Calculated properties

CoCu₃ (010) (space group C2/m) (7.4 Å film) was studied in r²SCAN, where its DOS near EF (about ±0.2 eV) equals 0.544 states/eV per atom, its spin polarization P close to the Fermi level equals -28.89 % and its largest local spin magnetic moment μ_spin equals 1.996 μ_B.
ErNi2Ge2 (space group I4/mmm) was studied in HSE, where its DOS near EF (about ±0.2 eV) equals 0.464 states/eV per atom, its spin polarization P close to the Fermi level equals -6.48 % and its largest local spin magnetic moment μ_spin equals 3.032 μ_B.
Within AM05, RhCu₃Ga₃ (0001) (space group P6₃/m) (10.3 Å film) (remark: doubtful) is found to have a DOS near EF (about ±0.2 eV) of 0.369 states/eV per atom.
Within HSE, Zr₃Ir₂PdAl₃ (10-10) (space group P-62m) (6.2 Å film) is found to have a DOS near EF (about ±0.2 eV) of 0.682 states/eV per atom.